Crystal & Space group & Functional & Result \\
\hline
YAuZnAl$_2$ & I4mm & PET-MAD-S 1.6 (machine-learned potential) & G$_{Hill}$ 39.18 GPa; isotropic Young's modulus in the Voigt–Reuss–Hill (VRH) scheme 102.9 GPa; elastic constant C$_{11}$ 137.9 GPa; elastic constant C$_{12}$ 47.50 GPa; elastic constant C$_{13}$ 82.30 GPa; elastic constant C$_{33}$ 135.7 GPa \\
Cs$_2$NaLuI$_6$ & Fm$\bar{3}$m & DFT-PBEsol & G$_{Hill}$ 7.27 GPa; isotropic Young's modulus in the Voigt–Reuss–Hill (VRH) scheme 18.67 GPa; elastic constant C$_{11}$ 29.98 GPa; elastic constant C$_{12}$ 6.67 GPa; elastic constant C$_{44}$ 5.25 GPa \\
CuHg$_2$AlTe$_4$ & I$\bar{4}$2m & DFT-PBEsol & G$_{Hill}$ 18.34 GPa; isotropic Young's modulus in the Voigt–Reuss–Hill (VRH) scheme 48.90 GPa; elastic constant C$_{11}$ 63.85 GPa; elastic constant C$_{12}$ 41.03 GPa; elastic constant C$_{13}$ 41.48 GPa; elastic constant C$_{33}$ 63.76 GPa \\
BaLaNi$_2$As$_2$ & P$\bar{3}$m1 & SevenNet-l3i5 (machine-learned potential) & G$_{Hill}$ 26.91 GPa; isotropic Young's modulus in the Voigt–Reuss–Hill (VRH) scheme 72.08 GPa; elastic constant C$_{11}$ 117.2 GPa; elastic constant C$_{12}$ 66.79 GPa; elastic constant C$_{13}$ 52.88 GPa; elastic constant C$_{33}$ 99.10 GPa \\